Calculated properties

At the revPBE level, cubic tetrairon mononitride (Fe4N) in No. 221 shows a mean density of states in a window of roughly ±0.2 eV centred on EF of 1.278 states/eV per atom, a degree of spin polarisation around EF of -34.98 % and a highest spin magnetic moment among all atomic sites of 2.925 μB. In the lab, Fe4N (Pm-3m) shows an ordered moment of 2.98 μB (fcc, for Fe, 300 K, one of two Fe sublattices). According to DFT-LDA, gamma-nickel has a ΘD (elastic) of 531.7 K. As measured, it has a Debye temperature of 450 K (fcc). At the DFT (PBE) level, orthorhombic Cr2W2ZrHf in No. 44 (uniaxial strain ε = +1.6% along [010]) shows a mean density of states in a window of roughly ±0.2 eV centred on EF of 0.529 states/eV per atom. At the DFT (r2SCAN) level, orthorhombic PdIrSi2 in No. 31 (under biaxial strain of +1.5% in the (001) plane) shows a maximum first-shell Ir–neighbour separation r_max of 2.975 angstrom and an out-of-plane strain ε⊥ for the (001) orientation of -1.255 %. According to hybrid DFT (HSE06), trigonal SnZrS4 in No. 164 has a calculated minimum direct band gap of 2.336 eV. At the DFT (PBEsol) level, tetragonal Cs3LiBrICl2 in No. 123 shows a conduction-band effective mass of 0.50 m₀. According to DFT (PBEsol), α-cristobalite-like carbon dioxide has a conduction-band effective mass of 0.91 m₀. At the PET-OMat-S (machine-learned potential) level, cubic PtMn3 in No. 221 (remark: not the ground state) shows a bulk modulus B0 of 208 GPa. According to DFT (PBEsol), Cu in Fm-3m has a mean density of states in a window of roughly ±0.2 eV centred on EF of 0.298 states/eV per atom and an average Fermi velocity of 10.93 10⁵ m/s. According to DFT (PBE), orthorhombic InScYN3 in No. 65 has a conduction-band effective mass of 0.12 m₀. According to PET-OMAD-S (machine-learned potential), monoclinic Al2In3N4Sb in No. 8 has a bulk modulus B0 of 114 GPa. At the DFT (PBEsol) level, trigonal NbTaC in No. 156 shows a mean atomic volume of 13.7 Å³ per atom. According to SevenNet-0+D3(BJ) (machine-learned potential), tetragonal AgRbS in No. 139 has a bulk modulus B0 of 11 GPa. At the DFT (PBEsol) level, orthorhombic NbTaP2 in No. 25 shows a mean atomic volume of 15.5 Å³ per atom. According to WC, CsTlF3 in Fm-3m (+2% biaxial strain in the (001) plane) has a calculated energy gap of 1.78 eV. According to DFT (PBEsol), trigonal AlGaP2 in No. 156 has a mean atomic volume of 20.3 Å³ per atom.